NbAl12 (Im-3) was studied in GGA-PBE, where its density of states within about 0.4 eV of the Fermi level equals 0.467 states/eV per atom. Within vdW-DF-cx, WVO4 (P21/c) (spins ferromagnetic) is found to have a density of states within about 0.4 eV of the Fermi level of 0.541 states/eV per atom, a spin polarisation near the Fermi level of 9.49 % and a largest spin moment on one atom of 0.900 μB. CrP (I4/mmm, #139) was studied in GGA-PBEsol, where its density of states within about 0.4 eV of the Fermi level equals 0.654 states/eV per atom and its largest spin moment on one atom equals 2.136 μB. MoFeIr2B2 (Pmn2_1, #31) ((010) biaxial strain, ε = +2%) was studied in PW91, where its density of states within about 0.4 eV of the Fermi level equals 0.589 states/eV per atom, its spin polarisation near the Fermi level equals -10.55 % and its largest spin moment on one atom equals 2.516 μB. WZrS2Te2 (Pm, #6) (uniaxial [010] strain of +2.4%, laterally clamped) was studied in PBE+D3(BJ), where its density of states within about 0.4 eV of the Fermi level equals 0.335 states/eV per atom, its energy relative to the unstrained cell equals 4.276 meV/atom and its uniaxial stress, positive in tension equals 2.396 GPa. TiV3O8 (C2/m) was studied in LDA, where its density of states within about 0.4 eV of the Fermi level equals 0.566 states/eV per atom, its spin polarisation near the Fermi level equals 56.50 % and its largest spin moment on one atom equals 0.872 μB. TaWMoP3 (P-6m2, #187) (P-6m2 chemical order, 0% hetero-pairs) was studied in r²SCAN, where its density of states within about 0.4 eV of the Fermi level equals 0.363 states/eV per atom and its energy relative to the P3m1 order equals -12.73 meV/atom. W2Nb2Se7Te (Pm, #6) was studied in SCAN, where its density of states within about 0.4 eV of the Fermi level equals 0.419 states/eV per atom. Within optB88-vdW, Co4Pt2TiNiAl8 (Imm2) (+3% biaxial strain in the (001) plane) is found to have a density of states within about 0.4 eV of the Fermi level of 0.550 states/eV per atom. SrCa2Pd3O6 (P2/m, #10) (in the unit cell of SrCa2Cu3O6) was studied in GGA-PBE, where its density of states within about 0.4 eV of the Fermi level equals 0.300 states/eV per atom. SnMo2ReS8 (P3m1) was studied in PBE+D3(BJ), where its density of states within about 0.4 eV of the Fermi level equals 0.263 states/eV per atom. Ag5Hg (P3m1, #156) was studied in GGA-PBEsol, where its density of states within about 0.4 eV of the Fermi level equals 0.274 states/eV per atom. Zr2SiGeTe8 (Pmmm, #47) was studied in LAK, where its density of states within about 0.4 eV of the Fermi level equals 0.549 states/eV per atom. δ-MoN (P6_3mc, #186) (uniaxial [0001] strain of -3%, laterally clamped) was studied in GGA-PBEsol (remark: doubtful: the average over energy may be far from the value at the Fermi level itself, and can even change the other way), where its density of states within about 0.4 eV of the Fermi level equals 0.372 states/eV per atom. Within SCAN, Zr2CN (P4/mmm, #123) is found to have a density of states within about 0.4 eV of the Fermi level of 0.238 states/eV per atom. TiAl2N3 (Pmmn) was studied in r²SCAN, where its density of states within about 0.4 eV of the Fermi level equals 0.165 states/eV per atom. Pt4GeSi3 (Pmc21) was studied in r²SCAN (remark: doubtful: the average over energy may be far from the value at the Fermi level itself, and can even change the other way), where its density of states within about 0.4 eV of the Fermi level equals 0.237 states/eV per atom. Within LDA, Li3Co2NiO6 (C2/m, #12) ((001) biaxial strain, ε = -0.8%) is found to have a density of states within about 0.4 eV of the Fermi level of 0.458 states/eV per atom, a spin polarisation near the Fermi level of 35.35 % and a largest spin moment on one atom of 0.808 μB. Within revPBE, HfNbO4 (I41/amd) (+1.5% biaxial strain in the (100) plane) (remark: doubtful: the average over energy may be far from the value at the Fermi level itself, and can even change the other way) is found to have a density of states within about 0.4 eV of the Fermi level of 0.623 states/eV per atom. Ti3B2Si (P63/mmc) (on the lattice of Ti3C2Si) was studied in GGA-PBEsol, where its density of states within about 0.4 eV of the Fermi level equals 0.530 states/eV per atom. Within GGA-PBEsol, V5B2Si (I4/mcm, #140) is found to have a density of states within about 0.4 eV of the Fermi level of 0.478 states/eV per atom. Ti2TaMoSe8 (Pmm2, #25) ((010) biaxial strain, ε = -2.4%) was studied in GGA-PBEsol, where its density of states within about 0.4 eV of the Fermi level equals 0.503 states/eV per atom. Within GGA-PBE, GeWO5 (Pmma) (+1.5% uniaxial strain along [100], other dimensions held) (remark: doubtful) is found to have a density of states within about 0.4 eV of the Fermi level of 0.167 states/eV per atom. Sn2Mo2S7Se (P3m1, #156) (in the unit cell of Sn2Ge2S7Se) was studied in rev-vdW-DF2, where its density of states within about 0.4 eV of the Fermi level equals 0.473 states/eV per atom. Within LDA, LiCo6P4 (P-6m2, #187) is found to have a density of states within about 0.4 eV of the Fermi level of 0.566 states/eV per atom. Al6N5Sb (P3m1, #156) was studied in GGA-PBEsol, where its density of states within about 0.4 eV of the Fermi level equals 0.105 states/eV per atom. Ti3AlB2 (P6_3/mmc, #194) was studied in GGA-PBE, where its density of states within about 0.4 eV of the Fermi level equals 0.671 states/eV per atom. TiVO4 (Pmmm, #47) ((001) biaxial strain, ε = -1.5%) was studied in GGA-PBEsol, where its density of states within about 0.4 eV of the Fermi level equals 0.382 states/eV per atom, its spin polarisation near the Fermi level equals 84.32 % and its largest spin moment on one atom equals 0.816 μB. Within rev-vdW-DF2, Hf2WMo3N6 (P3m1, #156) is found to have a density of states within about 0.4 eV of the Fermi level of 0.362 states/eV per atom. Within vdW-DF2, TaNbW2S8 (P1, #1) ((100) biaxial strain, ε = -2%) (remark: doubtful: the average over energy may be far from the value at the Fermi level itself, and can even change the other way) is found to have a density of states within about 0.4 eV of the Fermi level of 0.429 states/eV per atom. K2Sr8Si3S5 (Fmm2) was studied in RPBE (remark: doubtful), where its density of states within about 0.4 eV of the Fermi level equals 0.474 states/eV per atom. Within GGA-PBEsol, ScSbGa4Al2N8 (I-4m2, #119) is found to have a density of states within about 0.4 eV of the Fermi level of 0.165 states/eV per atom.